Task: estimate the DFT-PBEsol result for MgCdZn6O8 (space group Cm).
Answer: calculated density 5.522 g/cc, ⟨dNN⟩ 1.982 angstrom, a 10.56 angstrom, b 6.568 angstrom, unit cell dimension c 7.751 angstrom and interaxial angle β in the conventional cell 132.7 °

Q: What does DFT-PBE give for TiSnO4 (space group P21/c)?
A: The calculated density is 6.005 g/cc, the ⟨dNN⟩ is 2.002 angstrom, the a is 5.039 angstrom, the b is 5.033 angstrom, the unit cell dimension c is 5.029 angstrom and the interaxial angle β in the conventional cell is 91.22 °.

Task: estimate the DFT-PBEsol result for tetragonal AgAuRe2O8 (silver gold rhenium oxide) (space group I-4).
Answer: calculated density 8.265 g/cc, ⟨dNN⟩ 1.871 angstrom, a 5.389 angstrom, unit cell dimension c 11.14 angstrom, average nearest-neighbor distance around Ag (CN = 8) 2.521 angstrom and average nearest-neighbor distance around Au (CN = 8) 2.519 angstrom

Task: estimate the DFT-PBE result for Te2MoO9 (space group P-3m1).
Answer: calculated density 5.009 g/cc, ⟨dNN⟩ 1.896 angstrom, a 5.370 angstrom, unit cell dimension c 6.572 angstrom and average nearest-neighbor distance around Te (CN = 6) 1.900 angstrom